Simulation summary

SCAN predicts that HfTaAl2 (P4/mmm, no. 123) has a calculated VBM–CBM gap of 0.00 eV.

PBEsol predicts that HfRuIrAl (F-43m, no. 216) (+1% uniaxial strain along [111]) has a V/N of 15.2 Å3/atom.

PET-OMAD-S (machine-learned potential) predicts that CdInPTe (R3m) has a Hill shear modulus of 21.23 GPa, a modulus of elasticity (Hill average) of 55.87 GPa, a single-crystal elastic constant C11 of 82.57 GPa, a single-crystal elastic constant C12 of 34.92 GPa, a single-crystal elastic constant C13 of 30.77 GPa and a single-crystal elastic constant C33 of 97.93 GPa.

TPSS predicts that TiV2C2 (R-3m, no. 166) has a ΔEf of -0.73 eV atom⁻¹.

LAK predicts that K2SCl4 (I4/mmm, no. 139) (remark: doubtful) has a CBM effective mass of 0.74 m_0.

HSE06 predicts that SbTaO4 (Pnc2, no. 30) has a ΔEf of -2.15 eV atom⁻¹.

r2SCAN predicts that Mg5SeTe4 (I-4m2) (-1% biaxial strain in the (001) plane) has an E_strained − E_unstrained of 0.801 meV atom⁻¹ and a ⟨σ∥⟩ (tension positive) of -0.404 GPa.

N12 gives ZrRh2 (P63/mmc, no. 194) a density of states N(E) averaged over approximately EF ± 0.2 eV of 0.538 states/eV per atom.

HSE06 gives C (Fd-3m, no. 227) (+1.12% shear strain between [001] and [110]) (remark: without LO-TO splitting) a top zone-centre optical mode of 1386 cm^-1. Experiment gives unstrained C (diamond, Fd-3m) a highest zone-centre phonon of 1332 cm⁻¹ (single crystal, Raman).

WC gives ZrTiSi (P4/nmm, no. 129) a V/N of 17.2 Å3/atom.

PBEsol predicts that YAu2Ga3 (P6/mmm, no. 191) has a ρλ figure of merit for basal-plane transport of 12.97 10⁻¹⁶ Ω m², an out-of-plane (c-axis) ρλ product of 13.55 10⁻¹⁶ Ω m², a Poisson's ratio νH in the Hill approximation of 0.377, a longitudinal sound speed in the polycrystalline material of 3.669 km/s, a transverse acoustic velocity vT in polycrystalline form of 1.631 km/s and a Debye characteristic temperature from elastic data of 207.4 K.

r2SCAN predicts that KO8 (I4mm, no. 107) has a density of states N(E) averaged over approximately EF ± 0.2 eV of 0.398 states/eV per atom.